Simulation summary

crystal; symmetry; case; method; remark; semilocal ionisation energy [eV]; semilocal electron affinity [eV]
vacancy-ordered double perovskite Rb₂PtI₆; -; (111) face, against: TiO2; r²SCAN+rVV10; about 0.6 eV more on a face of like energy; 5.58; 5.17
InNHBr; Pmn21; (010) surface; r²SCAN+rVV10; -; 6.77; 4.79
Cs₃Li₂CuTe₃; Cmme; (001) face; r²SCAN+rVV10; -; 1.69; 0.22
Rb₂SnF₄; Pnma; (010) face; DFT-r2SCAN; -; 4.17; 1.84
LaTaO4; C2/c; (010) surface, against: InP; DFT-r2SCAN; -; 7.17; 2.57
AlTi₄Ge₂AsO₁₆; Pmma; (001) face, against: water; r²SCAN+rVV10; -; 7.92; 6.28
Zn2PdRe2TeO14; P-31c; (0001) surface; r²SCAN+rVV10; -; 9.09; 6.83
Heusler Fe₂TiSi; -; (110) face, atoms: as cut; r²SCAN+rVV10; -; 4.87; 4.07
Cs₃LuH₆; P1̄; (110) face; DFT-r2SCAN; about 1.1 eV more on a face of like energy; 3.67; 0.44
Ba₄Sr₄CaCd₃Mo₄O₂₄; P1̄; (113) face, against: GaAs; DFT-r2SCAN; about 1.7 eV less on a face of like energy; 6.15; 3.41
Bi₂O(SeO₃)(SeO₄); P1̄; (001) face; r²SCAN+rVV10; -; 8.88; 5.51
HgZn5O6; P31m; (10-10) surface; r²SCAN+rVV10; -; 6.03; 5.71
Sb₃AsO₆; P1̄; (110) face, against: water; r²SCAN+rVV10; -; 5.37; 2.80
LiZnSnSbO₆; Pnn2; (100) face; r²SCAN+rVV10; a learned potential puts a cut that couldn't be used 0.35 J/m² lower; 8.09; 5.36
Zn3TeO4F4; P2/c; (010) surface; r²SCAN+rVV10; about 0.3 eV more on a face of like energy; 7.84; 5.73
Cs₂MgZnAs₂; P4̄m2; (100) face; r²SCAN+rVV10; -; 3.01; 2.15
GaOF; Pnma; (010) face, against: GaAs; r²SCAN+rVV10; -; 8.39; 4.92
Be₃Zn₅As₄I₄; P1; (011) face, against: water; r²SCAN+rVV10; -; 5.50; 2.95
SnSi₃₅C₃₆; P3m1; (101̄0) face, against: water; r²SCAN+rVV10; -; 5.79; 3.22
rock salt NaH; -; (100) face, against: Si; r²SCAN+rVV10; -; 4.59; 0.20